slab of Pca2_1 Hf0.5Zr0.5O2(111) in contact on both sides with the (111) surface of short-circuited platinum electrodes, 6 cation planes thick, ordered alloy, fcc Pt strained to fit the film, abrupt single-domain model, polarization counted from cubic fluorite, with 1 O added for each outermost cation at its top interface, polarized toward the top interface, at the interface that the polarization points away from; r²SCAN+rVV10 (remark: not checked against measurements; an electrode reconstructed); areal number density of film O to electrode Pt contacts: 6.6 per nm²; minimum O(film)–Pt(electrode) interatomic distance d_min: 1.99 Å; average O(film)–Pt(electrode) contact distance: 2.07 Å; areal number density of film Hf to electrode Pt contacts: 13.3 per nm²; minimum Hf(film)–Pt(electrode) interatomic distance d_min: 3.07 Å; average Hf(film)–Pt(electrode) contact distance: 3.44 Å
a shorted capacitor of tetragonal (P4mm) KNbO3 (001) between Pt(001) electrodes, 16 cation planes thick, ending in NbO2 below and KO above, fcc Pt strained to fit the film, abrupt single-domain model, polarized toward the top interface, at the interface that the polarization points away from; r²SCAN+rVV10 (remark: not checked against measurements); areal number density of film O to electrode Pt contacts: 12.7 per nm²; minimum O(film)–Pt(electrode) interatomic distance d_min: 2.18 Å; average O(film)–Pt(electrode) contact distance: 2.18 Å; areal number density of film Nb to electrode Pt contacts: 25.4 per nm²; minimum Nb(film)–Pt(electrode) interatomic distance d_min: 2.97 Å; average Nb(film)–Pt(electrode) contact distance: 2.97 Å